We ran PBEsol on the point defect Va_N⁰ in tetragonal Ca2CoPtN (P4/mmm, no. 123) (30-atom host supercell, chemical potentials taken from the elemental phases) and found that its defect formation energy is 3.37 eV. When the point defect Al_Rh⁰ in rhombohedral Hf2RhAl3 (R-3m, no. 166) (24-atom host supercell, chemical potentials taken from the elemental phases) is calculated with HSE06 (remark: doubtful: it includes the strain energy of another functional's geometry), the defect formation energy is 1.69 eV. When the point defect O_i⁰ in orthorhombic ordered Cd0.75Hg0.25Se0.5Te0.5 (Amm2, no. 38) (32-atom host supercell, chemical potentials taken from the elemental phases) is calculated with r2SCAN, the defect formation energy is -0.21 eV. When the point defect Va_Se⁰ (site 4 of 5) in trigonal PtSeTe (P3m1, no. 156) (45-atom host supercell, chemical potentials taken from the elemental phases) is calculated with HSE06+D3(BJ) (remark: doubtful: it includes the strain energy of another functional's geometry), the defect formation energy is 2.27 eV. When the point defect Va_Sr⁰ (site 1 of 2) in rhombohedral Sr2NiGe (R3m, no. 160) (28-atom host supercell, chemical potentials taken from the elemental phases) is calculated with SevenNet-l3i5 (machine-learned potential), the defect formation energy is 1.54 eV. We ran PBEsol on the point defect Va_Te⁰ (7-fold site) in monoclinic Cs2BaSn2Te4 (C2/m, no. 12) (27-atom host supercell, chemical potentials taken from the elemental phases) and found that its defect formation energy is 1.93 eV. When the point defect Va_Tl⁰ in orthorhombic TlBr (supercell size: 24 atoms, chemical potential limit: Br-rich) is calculated with vdW-DF-cx, the defect formation energy is -0.04 eV. When the point defect Va_As⁰ (site 3 of 3) in monoclinic Ga2NAs (Pm, no. 6) (24-atom host supercell, chemical potentials taken from the elemental phases) is calculated with LDA (remark: doubtful: it includes the strain energy of another functional's geometry), the defect formation energy is 1.70 eV. We ran HSE06 on the point defect H_i⁰ in monoclinic Ag2Cr3TaS8 (P2/m, no. 10) (28-atom host supercell, chemical potentials taken from the elemental phases) (remark: not the ground state; doubtful: it includes the strain energy of another functional's geometry) and found that its defect formation energy is 2.35 eV. We ran HSE06 on the point defect Va_Ga⁰ (next to 2 As and 2 Sb) in orthorhombic ordered In0.5Ga0.5As0.25Sb0.75 (Amm2, no. 38) (32-atom host supercell, chemical potentials taken from the elemental phases) (remark: doubtful: it includes the strain energy of another functional's geometry) and found that its defect formation energy is 3.07 eV. When the point defect Va_Ir⁰ in cubic Ir2ZnGa (Fm-3m, no. 225) (32-atom host supercell, chemical potentials taken from the elemental phases) is calculated with MS-B86bl (remark: doubtful: it includes the strain energy of another functional's geometry), the defect formation energy is 0.91 eV. We ran r2SCAN+rVV10+SOC on the point defect Va_Al⁰ (next to 4 Sb) in orthorhombic ordered Ga0.4Al0.6As0.6Sb0.4 (Imm2, no. 44) (30-atom host supercell, chemical potentials taken from the elemental phases) (remark: doubtful: it includes the strain energy of another functional's geometry) and found that its defect formation energy is 2.39 eV.